Calculated properties

Hf₃Zr₄TiN₈ (space group #166), C at the N position (next to 3 Hf and 3 Zr), sublattice concentration 1/16; HSE06 hybrid DFT (remark: doubtful: it includes the strain energy of another functional's geometry); substitutional energy: 1.30 eV
Sc₂CoSi₂ (space group #12), Bi at the Si position (next to 1 Co, 7 Sc and 1 Si), 25% Bi doping; DFT-LDA; D(E) averaged from about 0.4 eV below to about 0.4 eV above EF: 0.672 states/eV per atom
KNaMg₂Bi₂ (space group #99), Ge at the Bi position (site 1 of 2), sublattice concentration 1/8; r2SCAN meta-GGA; substitutional energy: 1.37 eV
LaScNiS₃ (space group #11), neutral Ni vacancy defect, 24-atom supercell; r2SCAN meta-GGA; mean outward displacement of first-shell atoms from the defect site: 0.007 angstrom; greatest distance moved by any host atom: 0.100 angstrom
Ga₆Te₅Se (space group #8), 2D sheet, layer count 1; r2SCAN+D3(BJ); E_form: -0.39 eV per atom
Cs2P2MnSe6 (space group P21/c), As substituting for Se (site 2 of 3), 4.17% As; r2SCAN meta-GGA; total magnetization of the cell: 19 Bohr magnetons; largest on-site spin moment: 4.545 Bohr magnetons
Ti₄Mo₃ (space group #166); vdW-DF3-opt1 (remark: doubtful: it includes the strain energy of another functional's geometry); E_form: -0.07 eV per atom
CaLa(110) surface (space group #129), 7.9-Å-thick slab; DFT (PBEsol); theoretical energy band gap: 0.00 eV
Fe₄Pt₄Ni(100) surface (space group #139), 8.1-Å-thick slab; MACE-MPA-0 (machine-learned potential); surface formation energy: 2.18 J m⁻²
IrRh₂CoAl₄(10-10) surface (space group #166), 3.6-Å-thick slab; HSE06 hybrid DFT; work function φ: 4.22 eV
ScInS₃, neutral Sc vacancy defect in a sheet, 20-atom supercell; BLYP (remark: doubtful: the cell, or its vacuum, may be too small for this result); conduction band minimum below the vacuum level: 5.52 eV
Ge₂Si₂C(010) surface (space group #8), 7.2-Å-thick slab; HSE06 hybrid DFT; ionisation energy: 5.22 eV
Co₄PdAl₅(101) surface (space group #123), 5.5-Å-thick slab; DFT (PBEsol); surface formation energy: 2.73 J m⁻²
ScAsO₃ (space group #160); HSE06 hybrid DFT; theoretical widest band gap in the vicinity of the Fermi level: 5.659 eV; theoretical HOMO-LUMO energy gap ΔEHL: 5.659 eV
Li₂SiS₃ (space group #36); DFT (PBEsol); electron effective mass m*: 0.56 m_0
Pt₂CuGa (space group #139), neutral Ga vacancy defect, 32-atom supercell; HSE06 hybrid DFT; D(E) averaged from about 0.4 eV below to about 0.4 eV above EF: 0.227 states/eV per atom
Hf₂TiNi₄Ge₄ (space group #71); HSE12; D(E) averaged from about 0.4 eV below to about 0.4 eV above EF: 0.226 states/eV per atom
Y₃Ir(100) surface (space group #62), 7.2-Å-thick slab; r2SCAN+SOC (remark: doubtful: it includes the strain energy of another functional's geometry); surface formation energy: 1.31 J m⁻²
SrCa₃Sn₂O₈ (space group #38); RPA@r2SCAN; E_form: -2.64 eV per atom
La4As3Se (space group P2/c), neutral Se vacancy, 32-atom cell; DFT (PBEsol); D(E) averaged from about 0.4 eV below to about 0.4 eV above EF: 0.389 states/eV per atom
LiNbO3-type LiTaO₃, Sc at the Li position, sublattice concentration 1/8; DFT (PBEsol); substitutional energy: -0.25 eV
SrRuAlO6 (space group P312), neutral O vacancy, 27-atom cell; r2SCAN+D3(BJ); total magnetization of the cell: 5 Bohr magnetons; largest on-site spin moment: 0.951 Bohr magnetons
GaAl₂PSb₂ (space group #1), neutral antisite P on the Sb sublattice (site 2 of 4), 24-atom supercell; r2SCAN+D3(BJ); theoretical widest band gap in the vicinity of the Fermi level: 0.669 eV; theoretical HOMO-LUMO energy gap ΔEHL: 0.669 eV
Dy₂AuAl₆Si₄ (space group #166); DFT (PBEsol) (remark: not the ground state); D(E) averaged from about 0.4 eV below to about 0.4 eV above EF: 0.866 states/eV per atom; spin polarization around the Fermi energy: -74.43 %; largest on-site spin moment: 4.615 Bohr magnetons
La₂Zn₇Ga (space group #115), neutral Zn vacancy defect (site 3 of 5), 30-atom supercell; HSE06 hybrid DFT; D(E) averaged from about 0.4 eV below to about 0.4 eV above EF: 0.472 states/eV per atom
Ga₂Al₃O₈ (space group #12); HSE06 hybrid DFT; D(E) averaged from about 0.4 eV below to about 0.4 eV above EF: 0.284 states/eV per atom
FeTaO₄ (space group #12); MACE-MPA-0 (machine-learned potential); V/N: 13.3 Å³ per atom
VFePtPd (space group I-4m2); vdW-DF2 (remark: doubtful); magnetic moment per atom: 0.31 μ_B/atom
NpOSe (space group #129), neutral Np vacancy defect, 24-atom supercell; HISS; total magnetization of the cell: 17.05 Bohr magnetons; largest on-site spin moment: 2.574 Bohr magnetons
MgSc₃Pd₂ (space group #123); SCAN+rVV10 (remark: doubtful: it includes the strain energy of another functional's geometry); E_form: -0.69 eV per atom
Ba₉In₄N (space group #2), Zn at the In position, sublattice concentration 1/8; r2SCAN+D4; D(E) averaged from about 0.4 eV below to about 0.4 eV above EF: 0.944 states/eV per atom
TiNbCo₄Al₂ (space group #115), Zr at the Nb position, sublattice concentration 1/4; DFT (PBEsol); substitutional energy: -0.36 eV